First-principles data

L10 PtZn in P4/mmm, (101) surface | RPBE | DFT-RPBE adsorption energy E_ads of H -0.28 eV | DFT-RPBE adsorption energy E_ads of S -0.90 eV | RPBE adsorption energy difference E_ads(H) − E_ads(S) 0.62 eV
CePdBi in F-43m, No. 216, (100) slab | RPBE | DFT-RPBE adsorption energy E_ads of H 0.10 eV
TiWB in Cmcm, No. 63 | RPBE | DFT-RPBE adsorption energy E_ads of H -0.79 eV
EuH₂ in Pnma, No. 62, (100) slab | RPBE | DFT-RPBE adsorption energy E_ads of H -0.15 eV
Li₉BaPd₃ in C2/m, No. 12, (001) slab | RPBE | DFT-RPBE adsorption energy E_ads of H -0.46 eV
NiCuSb₂ in Pmma, No. 51, (011) slab, slab: large | RPBE | DFT-RPBE adsorption energy E_ads of H -0.061 eV
TbCuGe in P6₃mc, No. 186, (10-12) slab | RPBE | DFT-RPBE adsorption energy E_ads of H -0.89 eV
BaNiO₂ in Cmcm, No. 63, (010) slab | RPBE | DFT-RPBE adsorption energy E_ads of H -0.07 eV | DFT-RPBE adsorption energy E_ads of O 1.85 eV | RPBE adsorption energy difference E_ads(H) − E_ads(O) -1.91 eV
Ca4Ni3C4N in C2/m, (201) surface | RPBE | DFT-RPBE adsorption energy E_ads of H -0.838 eV | CO adsorption energy using the revised PBE functional of Hammer, Hansen and Nørskov -1.31 eV | RPBE ΔΔE_ads (H − CO) 0.47 eV
Nb₄As₃ in Cmcm, No. 63, (001) slab, slab: large | RPBE | DFT-RPBE adsorption energy E_ads of H -0.82 eV
Fe₃B₂ in P4/mbm, No. 127, (201) slab | RPBE | DFT-RPBE adsorption energy E_ads of H -0.30 eV | CH₃ adsorption energy using the revised PBE functional of Hammer, Hansen and Nørskov 0.45 eV | RPBE ΔΔE_ads (H − CH₃) -0.74 eV
TaMnB₃ in Cmcm, No. 63, (010) slab | RPBE | DFT-RPBE adsorption energy E_ads of H 0.08 eV | OH adsorption energy using the revised PBE functional of Hammer, Hansen and Nørskov -0.08 eV | RPBE ΔΔE_ads (H − OH) 0.16 eV
Ni₂Pt₃ in I4/mmm, No. 139, (105) slab, slab: large | RPBE | DFT-RPBE adsorption energy E_ads of H -0.37 eV | DFT-RPBE adsorption energy E_ads of S -1.447 eV | RPBE adsorption energy difference E_ads(H) − E_ads(S) 1.07 eV
Pd₅B in P2₁/c, No. 14 | RPBE | DFT-RPBE adsorption energy E_ads of H -0.27 eV
Pd6Ag5Sn in P2/m, (001) surface | RPBE | DFT-RPBE adsorption energy E_ads of H -0.21 eV
Ni3Sn-type Ni₃In, (0001) slab | RPBE | DFT-RPBE adsorption energy E_ads of H -0.66 eV